Computed values

When an O atom (bonded to 2 In, 1 Ga and 1 Zn; 3.47 Å from the defect) at interstitial H (charge +1; as a hydroxyl; nearest metals In at 2.7 Å, In at 2.8 Å, In at 2.9 Å, In at 2.9 Å and In at 3.0 Å) in non-crystalline In–Ga–Zn oxide with [In]:[Ga]:[Zn] = 2:3:1 is calculated with LAK on r2SCAN geometries (remark: such values missed their lab check; a learned potential made the glass), the electric quadrupole coupling constant C_Q of the O-17 nucleus is -1.37 MHz.
We ran r2SCAN with semicore states on an O atom (bonded to 2 In and 1 Zn at 1.90 to 2.12 Å) in non-crystalline In–Ga–Zn oxide with [In]:[Ga]:[Zn] = 1:1:4 (melt-quench model no. 2, without defects) (remark: such values missed their lab check; a learned potential made the glass) and found that its electric quadrupole coupling constant C_Q of the O-17 nucleus is 4.40 MHz.
We ran LAK on r2SCAN geometries on an O atom (bonded to 1 In and 2 Ga; 2.89 Å from the defect) at interstitial H (charge -1; as H on metal; nearest metals In at 1.7 Å, In at 2.0 Å, Ga at 3.2 Å, Ga at 3.5 Å and In at 3.5 Å) in amorphous oxide of In and Ga in the atomic ratio 1:1 (remark: such values missed their lab check; a learned potential made the glass; usually not the lowest form at this charge; includes a lasting rearrangement of the glass) and found that its electric quadrupole coupling constant C_Q of the O-17 nucleus is 4.17 MHz.
We ran HSE06 on r2SCAN geometries on an O atom (bonded to 1 In and 3 Zn; 2.83 Å from the defect) at an O vacancy holding two H (charge +2; as one H on metal and a hydroxyl; the missing O was bonded to 3 In; nearest metals In at 2.0 Å, In at 2.1 Å, In at 2.3 Å, Zn at 3.1 Å and In at 3.2 Å) in non-crystalline InGaZnO$_{4}$ (remark: such values missed their lab check; a learned potential made the glass) and found that its electric quadrupole coupling constant C_Q of the O-17 nucleus is -1.27 MHz.
When an O atom (bonded to 1 Ga and 3 Zn; 2.91 Å from the defect) at an O vacancy holding one H (charge +1; as H on metal; the missing O was bonded to 2 Ga and 1 Zn; nearest metals Ga at 1.7 Å, Zn at 1.8 Å, Ga at 3.0 Å, Zn at 3.5 Å and Zn at 3.5 Å) in amorphous oxide of Ga and Zn in the atomic ratio 1:5 is calculated with r²SCAN (remark: such values missed their lab check; a learned potential made the glass; includes a lasting rearrangement of the glass), the electric quadrupole coupling constant C_Q of the O-17 nucleus is 2.07 MHz and the EFG asymmetry parameter η is 0.42.
We ran HSE06 on r2SCAN geometries on an O atom (neighbours Ga at 1.82 Å (which has 4 O), Zn at 2.02 Å (5 O), In at 2.14 Å (6 O); 2.63 Å from the defect) at an O vacancy holding one H (charge -1; as H on metal; the missing O was bonded to 1 In, 1 Ga and 1 Zn; nearest metals Zn at 1.9 Å, In at 2.2 Å, Ga at 2.4 Å, Ga at 3.0 Å and Ga at 3.4 Å) in amorphous In-Ga-Zn oxide (In:Ga:Zn = 2:1:1) (remark: such values missed their lab check; a learned potential made the glass; metals trap two of the electrons, and in HSE06 such forms are almost never as stable as charge +1; includes a lasting rearrangement of the glass) and found that its electric quadrupole coupling constant C_Q of the O-17 nucleus is 4.94 MHz and its EFG asymmetry parameter η is 0.80.
When an O atom (bonded to 4 In at 2.12 to 2.27 Å) in amorphous oxide of In and Ga in the atomic ratio 2:1 (melt-quench model no. 2, without defects) is calculated with r2SCAN with semicore states (remark: such values missed their lab check; a learned potential made the glass), the electric quadrupole coupling constant C_Q of the O-17 nucleus is 2.60 MHz.
When an O atom (bonded to 2 In and 2 Ga; 3.72 Å from the defect) at an O vacancy holding two H (charge +2; as one H on metal and a hydroxyl; the missing O was bonded to 1 In and 3 Ga; nearest metals Ga at 1.9 Å, Ga at 2.2 Å, Ga at 2.3 Å, In at 2.5 Å and Ga at 3.6 Å) in amorphous In-Ga oxide (In:Ga = 1:5) is calculated with LAK on r2SCAN geometries (remark: such values missed their lab check; a learned potential made the glass), the electric quadrupole coupling constant C_Q of the O-17 nucleus is 2.07 MHz.
We ran r²SCAN on an O atom (bonded to 2 In, 1 Ga and 1 Zn at 1.83 to 2.27 Å) in non-crystalline In–Ga–Zn oxide with [In]:[Ga]:[Zn] = 4:1:1 (melt-quench model no. 1, without defects) (remark: such values missed their lab check; a learned potential made the glass; the sign means little, as η is near 1) and found that its electric quadrupole coupling constant C_Q of the O-17 nucleus is -2.87 MHz and its EFG asymmetry parameter η is 0.95.
When an O atom (bonded to 4 Zn; 3.11 Å from the defect) at an O vacancy (charge +2; the missing O was bonded to 4 Zn; nearest metals Zn at 2.1 Å, Zn at 2.4 Å, Zn at 2.5 Å, Zn at 2.9 Å and Ga at 3.0 Å) in amorphous oxide of Ga and Zn in the atomic ratio 1:2 is calculated with HSE06 on r2SCAN geometries (remark: such values missed their lab check; a learned potential made the glass; includes a lasting rearrangement of the glass; the sign means little, as η is near 1), the electric quadrupole coupling constant C_Q of the O-17 nucleus is -2.32 MHz.
When an O atom (bonded to 1 In and 3 Zn; 3.54 Å from the defect) at an O vacancy (charge +2; the missing O was bonded to 1 In, 1 Ga and 2 Zn; nearest metals Zn at 2.4 Å, In at 2.4 Å, Zn at 2.6 Å, Ga at 2.8 Å and Ga at 3.6 Å) in amorphous In-Ga-Zn oxide (In:Ga:Zn = 1:1:2) is calculated with HSE06 on r2SCAN geometries (remark: such values missed their lab check; a learned potential made the glass; includes a lasting rearrangement of the glass), the electric quadrupole coupling constant C_Q of the O-17 nucleus is 3.46 MHz.
When an O atom (bonded to 2 In and 2 Zn; 2.58 Å from the defect) at an O vacancy holding one H (charge +1; as H on metal; the missing O was bonded to 3 In and 1 Ga; nearest metals In at 2.0 Å, In at 2.2 Å, In at 2.3 Å, Ga at 2.8 Å and Zn at 3.2 Å) in amorphous In-Ga-Zn oxide (In:Ga:Zn = 3:1:2) is calculated with r²SCAN (remark: such values missed their lab check; a learned potential made the glass), the electric quadrupole coupling constant C_Q of the O-17 nucleus is -1.66 MHz and the EFG asymmetry parameter η is 0.54.
When an O atom (bonded to 3 Ga; 2.74 Å from the defect) at an O vacancy holding one H (charge -1; as H on metal; the missing O was bonded to 3 Ga; nearest metals Ga at 1.3 Å, Ga at 1.6 Å, Ga at 2.6 Å, Ga at 3.5 Å and Ga at 3.5 Å) in amorphous Ga2O3 is calculated with HSE06 on r2SCAN geometries (remark: such values missed their lab check; a learned potential made the glass; metals trap two of the electrons, and in HSE06 such forms are almost never as stable as charge +1), the electric quadrupole coupling constant C_Q of the O-17 nucleus is 6.56 MHz.
When an O atom (bonded to 2 Ga and 2 Zn at 1.85 to 2.42 Å) in non-crystalline In–Ga–Zn oxide with [In]:[Ga]:[Zn] = 1:3:2 (melt-quench model no. 3, without defects) is calculated with r²SCAN (remark: such values missed their lab check; a learned potential made the glass), the electric quadrupole coupling constant C_Q of the O-17 nucleus is 4.55 MHz and the EFG asymmetry parameter η is 0.36.
When an O atom (bonded to 1 Ga and 3 Zn; 2.83 Å from the defect) at interstitial H (charge -1; as H on metal; nearest metals Zn at 1.6 Å, Zn at 1.6 Å, In at 2.7 Å, Zn at 3.1 Å and Zn at 3.2 Å) in amorphous In-Ga-Zn oxide (In:Ga:Zn = 1:3:6) is calculated with r²SCAN (remark: such values missed their lab check; a learned potential made the glass; usually not the lowest form at this charge; includes a lasting rearrangement of the glass), the electric quadrupole coupling constant C_Q of the O-17 nucleus is -0.69 MHz and the EFG asymmetry parameter η is 0.28.
We ran r²SCAN on an O atom (bonded to 2 In and 1 Ga; 2.70 Å from the defect) at an O vacancy holding one H (charge +1; as H on metal; the missing O was bonded to 2 In and 2 Zn; nearest metals In at 1.9 Å, Zn at 1.9 Å, In at 2.4 Å, Zn at 2.4 Å and Zn at 3.7 Å) in non-crystalline In–Ga–Zn oxide with [In]:[Ga]:[Zn] = 2:1:3 (remark: such values missed their lab check; a learned potential made the glass) and found that its electric quadrupole coupling constant C_Q of the O-17 nucleus is 3.92 MHz and its EFG asymmetry parameter η is 0.30.
We ran LAK on r2SCAN geometries on an O atom (of a hydroxyl; neighbours Zn at 2.05 Å (which has 4 O), In at 2.15 Å (4 O), Zn at 2.24 Å (5 O); H at 0.974 Å; 0.97 Å from the defect) at interstitial H (charge -1; as a hydroxyl; nearest metals Zn at 2.4 Å, Zn at 2.5 Å, In at 2.5 Å, Zn at 2.5 Å and In at 2.9 Å) in non-crystalline In–Ga–Zn oxide with [In]:[Ga]:[Zn] = 5:1:6 (remark: such values missed their lab check; a learned potential made the glass; metals trap two of the electrons, and in HSE06 such forms are almost never as stable as charge +1; includes a lasting rearrangement of the glass; the sign means little, as η is near 1) and found that its electric quadrupole coupling constant C_Q of the O-17 nucleus is 6.04 MHz and its EFG asymmetry parameter η is 0.97.
We ran r²SCAN on an O atom (bonded to 3 In; 2.91 Å from the defect) at an O vacancy holding one H (charge -1; as H on metal; the missing O was bonded to 3 In and 1 Ga; nearest metals Ga at 1.6 Å, In at 2.2 Å, In at 2.4 Å, In at 2.5 Å and Ga at 3.4 Å) in non-crystalline In–Ga–Zn oxide with [In]:[Ga]:[Zn] = 2:1:2 (remark: such values missed their lab check; a learned potential made the glass; the structure isn't a minimum in HSE06; it may ionize in a larger cell; metals trap two of the electrons, and in HSE06 such forms are almost never as stable as charge +1) and found that its electric quadrupole coupling constant C_Q of the O-17 nucleus is 6.02 MHz and its EFG asymmetry parameter η is 0.14.
We ran HSE06 on r2SCAN geometries on an O atom (bonded to 3 In; 3.99 Å from the defect) at an O vacancy holding two H (charge 0; as two H on metals; the missing O was bonded to 3 In; nearest metals In at 2.0 Å, In at 2.1 Å, In at 2.3 Å, In at 2.8 Å and In at 3.3 Å) in amorphous oxide of In and Zn in the atomic ratio 5:1 (remark: such values missed their lab check; a learned potential made the glass) and found that its electric quadrupole coupling constant C_Q of the O-17 nucleus is 5.60 MHz.
We ran HSE06 on r2SCAN geometries on an O atom (bonded to 1 In and 3 Zn; 3.13 Å from the defect) at an O vacancy holding one H (charge +1; as H on metal; the missing O was bonded to 1 In and 3 Zn; nearest metals Zn at 1.9 Å, Zn at 2.0 Å, In at 2.3 Å, Zn at 2.4 Å and Zn at 3.1 Å) in amorphous In-Zn oxide (In:Zn = 1:3) (remark: such values missed their lab check; a learned potential made the glass) and found that its electric quadrupole coupling constant C_Q of the O-17 nucleus is -1.23 MHz.
When an O atom (bonded to 2 In and 2 Ga at 1.92 to 2.29 Å) in amorphous oxide of In and Ga in the atomic ratio 1:2 (melt-quench model no. 1, without defects) is calculated with LAK on r2SCAN geometries (remark: such values missed their lab check; a learned potential made the glass), the electric quadrupole coupling constant C_Q of the O-17 nucleus is 2.74 MHz.
We ran LAK on r2SCAN geometries on an O atom (bonded to 3 In and 1 Ga; 3.62 Å from the defect) at interstitial H (charge -1; as H on metal; nearest metals In at 1.9 Å, In at 2.0 Å, In at 3.2 Å, In at 3.4 Å and In at 3.5 Å) in amorphous In-Ga oxide (In:Ga = 3:1) (remark: such values missed their lab check; a learned potential made the glass; usually not the lowest form at this charge) and found that its electric quadrupole coupling constant C_Q of the O-17 nucleus is -2.24 MHz.
When an O atom (bonded to 1 In, 1 Ga and 1 Zn; 3.07 Å from the defect) at interstitial H (charge -1; as a hydroxyl; nearest metals Ga at 2.7 Å, Zn at 2.7 Å, In at 2.9 Å, In at 2.9 Å and In at 3.1 Å) in non-crystalline In–Ga–Zn oxide with [In]:[Ga]:[Zn] = 2:2:1 is calculated with LAK on r2SCAN geometries (remark: such values missed their lab check; a learned potential made the glass; metals trap two of the electrons, and in HSE06 such forms are almost never as stable as charge +1), the electric quadrupole coupling constant C_Q of the O-17 nucleus is -4.09 MHz.
When an O atom (bonded to 1 In and 3 Zn; 3.90 Å from the defect) at an O vacancy (charge +2; the missing O was bonded to 4 Zn; nearest metals Zn at 1.9 Å, Zn at 2.3 Å, Zn at 2.3 Å, Zn at 2.6 Å and Zn at 3.1 Å) in amorphous oxide of In and Zn in the atomic ratio 1:5 is calculated with r²SCAN (remark: such values missed their lab check; a learned potential made the glass; the sign means little, as η is near 1), the electric quadrupole coupling constant C_Q of the O-17 nucleus is -1.94 MHz and the EFG asymmetry parameter η is 0.98.
We ran LAK on r2SCAN geometries on an O atom (bonded to 3 In at 2.03 to 2.13 Å) (the highest in coupling of 3 such) in non-crystalline In$_{2}$O$_{3}$ (melt-quench model no. 4, without defects) (remark: such values missed their lab check; a learned potential made the glass) and found that its electric quadrupole coupling constant C_Q of the O-17 nucleus is 5.54 MHz.
When an O atom (bonded to 3 In and 1 Zn at 2.13 to 2.28 Å) in amorphous In-Ga-Zn oxide (In:Ga:Zn = 10:1:1) (defect-free, quenched sample 2) is calculated with r2SCAN with semicore states (remark: such values missed their lab check; a learned potential made the glass), the electric quadrupole coupling constant C_Q of the O-17 nucleus is 4.41 MHz.